First-principles data

[DFT-PBEsol] orthorhombic BaSr2S3 (Immm) (remark: doubtful): electron effective mass m* = 0.41 m_e
[DFT-r2SCAN] monoclinic ZnIn2S2Se2 (C2): electron effective mass m* = 0.18 m_e
[mBEEF] LaYIn2S6 (Pmn21): electron effective mass m* = 0.88 m_e
[DFT-r2SCAN] monoclinic Rb3TaTeSePo2 (Cm): electron effective mass m* = 0.96 m_e
[DFT-r2SCAN] monoclinic Cd2ZnSeSTe (C2): electron effective mass m* = 0.11 m_e
[PBEsol+D3(BJ)] monoclinic Mg2SnGe2O8 (C2/m): electron effective mass m* = 0.31 m_e
[DFT-HSE06] triclinic AuCuInGaTeSe3 (P1): electron effective mass m* = 0.09 m_e
[optB88-vdW] cubic Zr4Rh4Bi3Sb (P-43m): electron effective mass m* = 1.65 m_e
[DFT (LDA)] Al2BiSbO8 (Cmmm): electron effective mass m* = 0.22 m_e
[DFT-PBEsol] rhombohedral CsScSSe (R3m): electron effective mass m* = 0.58 m_e
[DFT-HSE06] monoclinic Li2AlRhO4 (P2/m): electron effective mass m* = 1.03 m_e
[MVS] LiTaIrGa (F-43m): electron effective mass m* = 0.42 m_e